DFT results

1. molybdenum phosphide (MoP) (P-6m2, hexagonal), Sn diffusion by exchange with a vacancy, substituting for Mo, as a complex with a vacant Mo site: PBEsol on r2SCAN geometries (remark: not checked against measurements; a structure wasn't relaxed in its final electronic state; an upper bound; activation energies built on it missed their lab check) E_m in the (001) plane 3.86 eV, upper limit on the migration energy for diffusion in all three dimensions 4.37 eV, highest transition-state energy among the impurity hops, referenced to the ground-state impurity–vacancy complex 0.73 eV
2. tungsten mononitride (WN) (Pm-3m, cubic), Rh_i diffusion: RPBE on r2SCAN geometries (remark: not checked against measurements) E_m (3D) 4.44 eV, formation energy of the highest transition state for Rh migration, referenced to bulk Rh 7.06 eV
3. HfC (Fm-3m), Co migration by the vacancy mechanism, on Hf's site, paired with a vacancy of Hf: r2SCAN (remark: not checked against measurements; a lower path may be missing; activation energies built on it missed their lab check) E_m (3D) 4.22 eV, highest transition-state energy among the impurity hops, referenced to the ground-state impurity–vacancy complex 2.83 eV
4. zirconium mononitride (ZrN) (Fm-3m, cubic), In_i diffusion: RPBE on r2SCAN geometries (remark: not checked against measurements) E_m (3D) 2.57 eV, formation energy of the highest transition state for In migration, referenced to bulk In 14.45 eV, ΔE (true interstitial − most stable form, on a host atom's site) 2.09 eV, direct interstitial hopping barrier (no intermediate substitutional configuration) 0.48 eV